Calculated properties

crystal	symmetry	case	functional	remark	result
gallium nitride	-	H-Sn pair (H_i–Sn_Ga), total spin moment of 1 μB in the +1 charge state and 0 μB in the 0 charge state, with a metastable structure in the 0 charge state	DFT (r2SCAN)	one charge is never the lowest (negative U); this method missed its lab check	(+1/0) thermodynamic transition level above the valence band edge 1.57 eV; (+1/0) thermodynamic transition level below the conduction band edge 0.80 eV
gallium arsenide	-	vacancy-Te pair (V_As–Te_As), total magnetic moment 0 μB for q = +2 and 1 μB for q = +1	hybrid DFT (HSE06)	one charge is never the lowest (negative U)	(+2/+1) thermodynamic transition level above the valence band edge 0.65 eV; (+2/+1) thermodynamic transition level below the conduction band edge 0.70 eV
HZO	No. 7	Sc-N pair (Sc_Hf–N_O), ordered alloy, ground-state structure in each charge state	DFT (r2SCAN)	its two charges lie on unlike sites or axes; not checked against measurements	(+1/0) thermodynamic transition level above the valence band edge 1.31 eV; pressure dependence of the (+1/0) level above E_V, d(E_T − E_V)/dP -2 meV/GPa; d[E_C − ε(+1/0)]/dP 15 meV/GPa
m-hafnium oxide	-	vacancy-In pair (V_O–In_Hf), lowest-energy structure taken separately for each charge	hybrid DFT (HSE06)	not checked against measurements	(+2/+1) thermodynamic transition level above the valence band edge 0.24 eV; pressure dependence of the (+2/+1) level above E_V, d(E_T − E_V)/dP -6 meV/GPa; d[E_C − ε(+2/+1)]/dP 6 meV/GPa
aluminum nitride	-	Y-Si pair (Y_Al–Si_Al), lowest-energy structure taken separately for each charge	DFT (r2SCAN)	not checked against measurements	(+1/0) thermodynamic transition level above the valence band edge 4.58 eV; pressure dependence of the (+1/0) level above E_V, d(E_T − E_V)/dP 10 meV/GPa; d[E_C − ε(+1/0)]/dP 32 meV/GPa
4H-silicon carbide	-	As interstitial	r2SCAN with HSE06 band edges	a lower state may be missing; the guest may have taken a host atom's site; the host's gap may be too narrow	(+2/+1) thermodynamic transition level above the valence band edge 1.16 eV; (+2/+1) thermodynamic transition level below the conduction band edge 1.98 eV; (+1/0) thermodynamic transition level above the valence band edge 2.38 eV; (+1/0) thermodynamic transition level below the conduction band edge 0.76 eV; (0/-1) thermodynamic transition level below the conduction band edge 0.42 eV
monoclinic zirconia	No. 14	Si-N pair (Si_Zr–N_O), lowest-energy structure taken separately for each charge	DD-r2SCAN	its two charges lie on unlike sites or axes; not checked against measurements	(+2/-1) thermodynamic transition level above the valence band edge 2.62 eV; pressure dependence of the (+2/-1) level above E_V, d(E_T − E_V)/dP 10 meV/GPa; d[E_C − ε(+2/-1)]/dP -8 meV/GPa
Ir interstitial in a-La2O3	-	averaged over cells with only the lowest-energy site of each counted	r2SCAN+rVV10 on r2SCAN geometries	not checked against measurements; a learned potential made the glass; charge or spin leaves the guest in some cells	(+1/0) thermodynamic transition level above the valence band edge 2.52 eV
sapphire (alumina)	-	vacancy-F pair (V_O–F_O), total magnetic moment 1 μB for q = 0 and 0 μB for q = -1	DD-r2SCAN	-	(0/-1) thermodynamic transition level above the valence band edge 8.34 eV; (0/-1) thermodynamic transition level below the conduction band edge 1.81 eV
cristobalite-like germanium diselenide	No. 122	Pd atom occupying a Ge lattice site	G₀W₀@r2SCAN + r2SCAN+rVV10 relaxation energies	less sure for a partly filled d or f shell; not converged with the cell's size; not checked against measurements	(+1/0) thermodynamic transition level above the valence band edge 0.36 eV; (0/-1) thermodynamic transition level above the valence band edge 0.99 eV; (-1/-2) thermodynamic transition level above the valence band edge 1.82 eV
diamond cubic Si	Fd-3m	B on Si's site next to interstitial Si, net spin 0 μB at charge +1 and 1 μB at charge 0	DD-r2SCAN	one charge is never the lowest (negative U)	(+1/0) thermodynamic transition level above the valence band edge 0.89 eV; (+1/0) thermodynamic transition level below the conduction band edge 0.25 eV